* bare Co(0001) slab, surface Co atom (bonded to 9 Co, and to O of the adsorbate; 0.1 Å above the adsorbate-free surface's top heavy atom; one of 3 alike) beside intact adsorbed CF3COOH, surface coverage 1.19 nm⁻²: RPBE ΔSCF on r2SCAN+rVV10 geometries (remark: its lab check passed, but had no case like this; its calibration, in a metal, may not carry over; about the mean of a spin-split line) core-level Co 2p3/2 binding energy (from the Fermi level, calibrated to one measured line) 778.08 eV